With r²SCAN, we obtain for GePt4Si (space group P4/mmm) a cell volume per atom of 16.1 A^3/atom.